DFT results

Task: estimate the DFT-r2SCAN result for orthorhombic Ta3Nb2B6 [Cmmm, #65].
Answer: interband contribution to ε_2 at 0.5 eV 68, interband contribution to ε_2 at 0.75 eV 47, interband contribution to ε_2 at 1 eV 33, interband contribution to ε_2 at 1.25 eV 28, interband contribution to ε_2 at 1.5 eV 25 and interband contribution to ε_2 at 2 eV 19

Q: What does DFT-r2SCAN give for Zr2IrAl3 [R-3m]?
A: The interband contribution to ε_2 at 0.5 eV is 63, the interband contribution to ε_2 at 0.75 eV is 44, the interband contribution to ε_2 at 1 eV is 40, the interband contribution to ε_2 at 1.25 eV is 31, the interband contribution to ε_2 at 1.5 eV is 30 and the interband contribution to ε_2 at 2 eV is 23.

Q: What does DFT-r2SCAN give for Cu2AgAl [Pmmn]?
A: The interband contribution to ε_2 at 3 eV is 11 and the interband contribution to ε_2 at 5 eV is 4.7.

Task: estimate the DFT-r2SCAN result for orthorhombic Pd2ZrSi [Cmcm, #63].
Answer: interband contribution to ε_2 at 0.5 eV 38, interband contribution to ε_2 at 0.75 eV 28, interband contribution to ε_2 at 1 eV 20, interband contribution to ε_2 at 1.25 eV 23, interband contribution to ε_2 at 1.5 eV 27 and interband contribution to ε_2 at 2 eV 21

Q: What does DFT-r2SCAN give for tetragonal V8Pt [I4/mmm, #139]?
A: The interband contribution to ε_2 at 3 eV is 25 and the interband contribution to ε_2 at 5 eV is 8.8.

Q: What does DFT-r2SCAN give for tetragonal NbCo2Zn [P4/mmm, #123]?
A: The interband contribution to ε_2 at 3 eV is 19 and the interband contribution to ε_2 at 5 eV is 12.

Q: What does DFT-r2SCAN give for tetragonal NiIn6 [P4/mmm, #123]?
A: The interband contribution to ε_2 at 3 eV is 9.2 and the interband contribution to ε_2 at 5 eV is 2.3.

Task: estimate the DFT-r2SCAN result for orthorhombic NbCrB4 [Immm, #71].
Answer: interband contribution to ε_2 at 3 eV 13 and interband contribution to ε_2 at 5 eV 9.6

Q: What does DFT-r2SCAN give for hexagonal Ti3SnB [P6_3/mmc, #194]?
A: The interband contribution to ε_2 at 3 eV is 15 and the interband contribution to ε_2 at 5 eV is 9.8.

Task: estimate the DFT-r2SCAN result for trigonal Ba2PtZn6 [P-3m1, #164].
Answer: interband contribution to ε_2 at 3 eV 7.0 and interband contribution to ε_2 at 5 eV 4.0

Task: estimate the r2SCAN+rVV10 result for Cu2Te3 [C2/m].
Answer: interband contribution to ε_2 at 0.5 eV 97, interband contribution to ε_2 at 0.75 eV 84, interband contribution to ε_2 at 1 eV 53, interband contribution to ε_2 at 1.25 eV 35, interband contribution to ε_2 at 1.5 eV 25 and interband contribution to ε_2 at 2 eV 14

Q: What does DFT-r2SCAN give for orthorhombic BaPdSi2 [Pmmn, #59]?
A: The interband contribution to ε_2 at 3 eV is 11 and the interband contribution to ε_2 at 5 eV is 7.1.

Task: estimate the DFT-r2SCAN result for rhombohedral Sr2Cu2Zn15 [R-3m, #166].
Answer: interband contribution to ε_2 at 0.5 eV 124, interband contribution to ε_2 at 0.75 eV 73, interband contribution to ε_2 at 1 eV 49, interband contribution to ε_2 at 1.25 eV 34, interband contribution to ε_2 at 1.5 eV 27 and interband contribution to ε_2 at 2 eV 20

Q: What does DFT-r2SCAN give for orthorhombic WRuIr2 [Ama2, #40]?
A: The interband contribution to ε_2 at 0.5 eV is 39, the interband contribution to ε_2 at 0.75 eV is 36, the interband contribution to ε_2 at 1 eV is 33, the interband contribution to ε_2 at 1.25 eV is 36, the interband contribution to ε_2 at 1.5 eV is 38 and the interband contribution to ε_2 at 2 eV is 34.

Task: estimate the DFT-r2SCAN result for Ni12ZnB5 [Immm].
Answer: interband contribution to ε_2 at 0.5 eV 116, interband contribution to ε_2 at 0.75 eV 84, interband contribution to ε_2 at 1 eV 50, interband contribution to ε_2 at 1.25 eV 37, interband contribution to ε_2 at 1.5 eV 31 and interband contribution to ε_2 at 2 eV 22

Task: estimate the DFT-r2SCAN result for LaRu2GeAs [I4mm].
Answer: interband contribution to ε_2 at 3 eV 11 and interband contribution to ε_2 at 5 eV 9.8

Q: What does r2SCAN+rVV10 give for tetragonal SrEu2SbBr3 [P4/mmm, #123]?
A: The interband contribution to ε_2 at 0.5 eV is 3.8, the interband contribution to ε_2 at 0.75 eV is 2.9, the interband contribution to ε_2 at 1 eV is 1.9, the interband contribution to ε_2 at 1.25 eV is 1.3, the interband contribution to ε_2 at 1.5 eV is 1.0 and the interband contribution to ε_2 at 2 eV is 2.5.

Q: What does DFT-r2SCAN give for orthorhombic CaPtGa2Al [Imm2, #44]?
A: The interband contribution to ε_2 at 0.5 eV is 27, the interband contribution to ε_2 at 0.75 eV is 28, the interband contribution to ε_2 at 1 eV is 29, the interband contribution to ε_2 at 1.25 eV is 27, the interband contribution to ε_2 at 1.5 eV is 25 and the interband contribution to ε_2 at 2 eV is 20.

Q: What does DFT-r2SCAN give for Sr3Ag3Au8 [Immm]?
A: The interband contribution to ε_2 at 0.5 eV is 48, the interband contribution to ε_2 at 0.75 eV is 46, the interband contribution to ε_2 at 1 eV is 35, the interband contribution to ε_2 at 1.25 eV is 26, the interband contribution to ε_2 at 1.5 eV is 22 and the interband contribution to ε_2 at 2 eV is 11.

Q: What does DFT-r2SCAN give for orthorhombic Ni8Sn2Sb [Immm, #71]?
A: The interband contribution to ε_2 at 3 eV is 9.0 and the interband contribution to ε_2 at 5 eV is 9.2.

Q: What does DFT-r2SCAN give for tetragonal CaFeRuGe2 [I-4m2, #119]?
A: The interband contribution to ε_2 at 0.5 eV is 20, the interband contribution to ε_2 at 0.75 eV is 18, the interband contribution to ε_2 at 1 eV is 20, the interband contribution to ε_2 at 1.25 eV is 21, the interband contribution to ε_2 at 1.5 eV is 23 and the interband contribution to ε_2 at 2 eV is 17.

Q: What does DFT-r2SCAN give for orthorhombic Y3RhPt2InSn2 [Amm2, #38]?
A: The interband contribution to ε_2 at 0.5 eV is 22, the interband contribution to ε_2 at 0.75 eV is 15, the interband contribution to ε_2 at 1 eV is 13, the interband contribution to ε_2 at 1.25 eV is 16, the interband contribution to ε_2 at 1.5 eV is 17 and the interband contribution to ε_2 at 2 eV is 18.

Q: What does DFT-r2SCAN give for La4Ga2N [I4/mmm]?
A: The interband contribution to ε_2 at 0.5 eV is 15, the interband contribution to ε_2 at 0.75 eV is 35, the interband contribution to ε_2 at 1 eV is 31, the interband contribution to ε_2 at 1.25 eV is 26, the interband contribution to ε_2 at 1.5 eV is 25 and the interband contribution to ε_2 at 2 eV is 15.

Q: What does DFT-r2SCAN give for orthorhombic Ag3Zn2 [Immm, #71]?
A: The interband contribution to ε_2 at 3 eV is 6.9 and the interband contribution to ε_2 at 5 eV is 3.4.

Task: estimate the DFT-r2SCAN result for cubic La3Rh4Ge4 [I-43m, #217].
Answer: interband contribution to ε_2 at 0.5 eV 33, interband contribution to ε_2 at 0.75 eV 31, interband contribution to ε_2 at 1 eV 31, interband contribution to ε_2 at 1.25 eV 24, interband contribution to ε_2 at 1.5 eV 25 and interband contribution to ε_2 at 2 eV 17

Task: estimate the DFT-r2SCAN result for orthorhombic GaAl14Ge [Amm2, #38].
Answer: interband contribution to ε_2 at 3 eV 5.9 and interband contribution to ε_2 at 5 eV 1.2

Task: estimate the DFT-r2SCAN result for tetragonal Fe5Si [P4/mmm, #123].
Answer: interband contribution to ε_2 at 3 eV 15 and interband contribution to ε_2 at 5 eV 6.4

Task: estimate the DFT-r2SCAN result for Na4P3 [Cmcm].
Answer: interband contribution to ε_2 at 3 eV 5.5 and interband contribution to ε_2 at 5 eV 5.0

Q: What does DFT-r2SCAN give for tetragonal Y3Pd12Al [P4/mmm, #123]?
A: The interband contribution to ε_2 at 0.5 eV is 69, the interband contribution to ε_2 at 0.75 eV is 26, the interband contribution to ε_2 at 1 eV is 16, the interband contribution to ε_2 at 1.25 eV is 11, the interband contribution to ε_2 at 1.5 eV is 12 and the interband contribution to ε_2 at 2 eV is 21.

Q: What does DFT-r2SCAN give for tetragonal Zr5TaSb2 [I4/mcm, #140]?
A: The interband contribution to ε_2 at 3 eV is 15 and the interband contribution to ε_2 at 5 eV is 11.

Task: estimate the DFT-r2SCAN result for trigonal Zr2Ni3CuIn2 [P3m1, #156].
Answer: interband contribution to ε_2 at 3 eV 18 and interband contribution to ε_2 at 5 eV 8.7

Task: estimate the DFT-r2SCAN result for cubic Ni2NbIn [Fm-3m, #225].
Answer: interband contribution to ε_2 at 3 eV 34 and interband contribution to ε_2 at 5 eV 7.7